Computed values

## Sr2AlGeAs (space group P-1)
HSE06 results
calculated largest energy gap near the Fermi level: 0.603 eV
calculated gap between the highest occupied and lowest unoccupied levels: 0.603 eV

## Hf<sub>3</sub>PtS<sub>8</sub>, neutral S vacancy (V<sub>S</sub>) (site 2 of 4) in a sheet, 36-atom host supercell
HISS results
calculated largest energy gap near the Fermi level: 2.070 eV
calculated gap between the highest occupied and lowest unoccupied levels: 2.070 eV